Simulation summary

* NiC8O2N6H12S2 in P21/c, #14: r2SCAN+rVV10 E_form -0.09 eV per atom
* Hf1 Se1 Ta1 in P4/nmm, #129: r2SCAN+D4 E_form -0.47 eV per atom
* Al1 Ga12 Y4 in Im-3m, #229: r2SCAN E_form -0.52 eV per atom
* pyroxene CaNiGe2O6: r2SCAN+U E_form -2.16 eV per atom
* O32 Ti15 W1 in P-4m2, #115: r2SCANh E_form -3.27 eV per atom
* N1 Sc1 Ti3 in Pm-3m, #221, spin-restricted: r2SCAN E_form -0.70 eV per atom
* In1 S1 in I4/mmm, #139: r2SCAN+rVV10 E_form -0.68 eV per atom; vs expt.: In1 S1 (Pnnm): formation enthalpy = -0.7286 eV/atom (298 K)
* Hf1 O6 Ti2 in C2/m, #12: r2SCAN E_form -3.42 eV per atom